Crystal  System  Theory  Remark  Result
a 3-atom Ru cluster on Si(100)-(2×1), with one F on each dimer atom  lowest form found, including any reaction with the surface  rev-vdW-DF2  the same calculation in r2SCAN+rVV10 missed its lab check; an atom lies within the surface; it reacts with the surface, and a lower structure may well be missing  binding energy per atom against isolated adatoms (positive if bound) 0.70 eV; energy per atom relative to the bulk metal 1.09 eV; binding energy per atom against free atoms (positive if bound) 6.07 eV
a 6-atom Mo cluster on TiN(111), with a full layer of O in the places of the next N, and H on one O in three  lowest form found, unreacted with the surface  DFT-PBEsol  the same calculation in r2SCAN+rVV10 missed its lab check; rests on an intact structure that is metastable against reacting with the surface; an idealized termination  binding energy per atom against isolated adatoms (positive if bound) 1.97 eV; energy to detach one atom as an isolated adatom 3.33 eV; energy per atom relative to the bulk metal 2.59 eV; binding energy per atom against free atoms (positive if bound) 4.53 eV; energy to split into adsorbed clusters of 4 and 2 atoms 5.12 eV; energy to split into adsorbed clusters of 3 and 3 atoms 5.71 eV
5-atom antimony nucleus on the clean α-Al$_2$O$_3$(0001) surface  lowest-energy isomer identified, without surface reaction  DFT-PBEsol  the same calculation in r2SCAN+rVV10 missed its lab check; the flat form isn't level  binding energy per atom against isolated adatoms (positive if bound) 1.52 eV; energy to detach one atom as an isolated adatom 1.10 eV; binding energy per atom against free atoms (positive if bound) 2.69 eV; energy to split into adsorbed clusters of 3 and 2 atoms 0.98 eV
a 4-atom Sb cluster on α-cristobalite SiO2(101) with 4.9 F per nm²  lowest form found, unreacted with the surface  r2SCAN+rVV10  this method missed its lab check  binding energy per atom against isolated adatoms (positive if bound) 2.19 eV; energy to detach one atom as an isolated adatom 3.71 eV; binding energy per atom against free atoms (positive if bound) 2.36 eV; energy to split into adsorbed clusters of 2 and 2 atoms 3.26 eV